Calculated properties

In3AlS6 (Cm) (external pressure of 4 GPa) was studied in HSE06+D3 (remark: without LO-TO splitting), where its ω_max(Γ) equals 561 1/cm.
Within r²SCAN, AgAuSn8 (C222) (remark: without LO-TO splitting) is found to have an ω_max(Γ) of 135 1/cm.
CsK2ScP2O8 (P-3m1) was studied in r²SCAN (remark: without LO-TO splitting), where its ω_max(Γ) equals 1161 1/cm.
RhPt5 (C2/m) (+2.4% uniaxial strain parallel to [100]) was studied in HSE (remark: without LO-TO splitting), where its ω_max(Γ) equals 206 1/cm.
RhNiCu (P4mm) was studied in SevenNet-0 (machine-learned potential) (remark: without LO-TO splitting), where its ω_max(Γ) equals 261 1/cm.
Cd4Cu4S7Se (P3m1) was studied in PET-OMAD-S (machine-learned potential) (remark: without LO-TO splitting), where its ω_max(Γ) equals 312 1/cm.
GaAlS3 (R32) was studied in PET-OMAD-S (machine-learned potential) (remark: without LO-TO splitting), where its ω_max(Γ) equals 389 1/cm.
Pd4InGaAl4 (C2/m) (-3% uniaxial strain parallel to [001]) was studied in CHGNet 0.3.0 (machine-learned potential) (remark: without LO-TO splitting), where its ω_max(Γ) equals 258 1/cm.
Within HSE03+SOC, SrCaTi2O6 (Imm2) (remark: without LO-TO splitting) is found to have an ω_max(Γ) of 846 1/cm.
Within r²SCAN, Hg3SSeTe (Cm) (using the Cd3SSeTe cell parameters) (remark: without LO-TO splitting) is found to have an ω_max(Γ) of 249 1/cm.
InAl2GaAsBi3 (Pm) (external pressure of 1 GPa) was studied in GGA-PBEsol (remark: without LO-TO splitting), where its ω_max(Γ) equals 313 1/cm.
Within MEAM (force field), Cu3Au-type MnNi3 ((001) biaxial strain, ε = -1.6%) (remark: without LO-TO splitting) is found to have an ω_max(Γ) of 332 1/cm.